According to detailed balance with unit sticking on r²SCAN+rVV10//rev-vdW-DF2, CH3C(CH3)C(CH3)CH3 adsorbed on Al/Ru-terminated RuAl(110) (remark: the same calculation in rev-vdW-DF2 missed its lab check on binding energies; the slab's lower magnetic state isn't used) has a log10 of the desorption rate constant in s⁻¹ (200 °C) of 4.7, a log10 of the desorption rate constant in s⁻¹ (300 °C) of 7.1 and a log10 of the desorption rate constant in s⁻¹ (400 °C) of 8.9.
At the detailed balance with unit sticking on r²SCAN+rVV10//rev-vdW-DF2 level, CH2CO* on Ir(100) (remark: the same calculation in rev-vdW-DF2 missed its lab check on binding energies) shows a log10 of the desorption rate constant in s⁻¹ (200 °C) of -10.0, a log10 of the desorption rate constant in s⁻¹ (300 °C) of -5.1 and a log10 of the desorption rate constant in s⁻¹ (400 °C) of -1.6.
According to detailed balance with unit sticking on rev-vdW-DF2, Al(CH3CH(CH2)CH3)2(iPr-amd) adsorbed on Al-terminated NiAl(100) (iPr-amd: N,N'-diisopropylacetamidinate) (remark: this method missed its lab check on binding energies) has a log10 of the desorption rate constant in s⁻¹ (200 °C) of 0.8, a log10 of the desorption rate constant in s⁻¹ (300 °C) of 4.6 and a log10 of the desorption rate constant in s⁻¹ (400 °C) of 7.2.
According to detailed balance with unit sticking on optB88-vdW//rev-vdW-DF2, Al(acac)I2 adsorbed on Al-terminated Ni2Al3(10-11) (acac: acetylacetonate) (remark: the same calculation in rev-vdW-DF2 missed its lab check on binding energies; some starts fell apart, so it may be short-lived) has a log10 of the desorption rate constant in s⁻¹ (200 °C) of -12.0, a log10 of the desorption rate constant in s⁻¹ (300 °C) of -6.4 and a log10 of the desorption rate constant in s⁻¹ (400 °C) of -2.5.
At the detailed balance with unit sticking on RPBE//rev-vdW-DF2 level, SiH4 on (131)-oriented C54 TiSi2 with a mixed Si/Ti terminating layer (crystal axes chosen so that a < b < c) (remark: the same calculation in rev-vdW-DF2 missed its lab check on binding energies; some starts fell apart, so it may be short-lived) shows a log10 of the desorption rate constant in s⁻¹ (200 °C) of 11.6, a log10 of the desorption rate constant in s⁻¹ (300 °C) of 12.3 and a log10 of the desorption rate constant in s⁻¹ (400 °C) of 12.8.
At the detailed balance with unit sticking on rev-vdW-DF2 level, H2 on η2-CuAl(001) with mixed Al/Cu termination (cell axes ordered b < c < a) (remark: this method missed its lab check on binding energies) shows a log10 of the desorption rate constant in s⁻¹ (200 °C) of 12.0, a log10 of the desorption rate constant in s⁻¹ (300 °C) of 12.0 and a log10 of the desorption rate constant in s⁻¹ (400 °C) of 11.9.
At the detailed balance with unit sticking on optB88-vdW//rev-vdW-DF2 level, AlBr2Cl on the Al-terminated (110) surface of D0₂₃ ZrAl3 (remark: the same calculation in rev-vdW-DF2 missed its lab check on binding energies) shows a log10 of the desorption rate constant in s⁻¹ (200 °C) of -6.5, a log10 of the desorption rate constant in s⁻¹ (300 °C) of -2.4 and a log10 of the desorption rate constant in s⁻¹ (400 °C) of 0.4.
At the detailed balance with unit sticking on r²SCAN+rVV10//rev-vdW-DF2 level, SiCl3CH3 adsorbed on the (110) facet of tetragonal-phase MoSi2 terminated by molybdenum and silicon (remark: the same calculation in rev-vdW-DF2 missed its lab check on binding energies) shows a log10 of the desorption rate constant in s⁻¹ (200 °C) of 0.8, a log10 of the desorption rate constant in s⁻¹ (300 °C) of 3.5 and a log10 of the desorption rate constant in s⁻¹ (400 °C) of 5.4.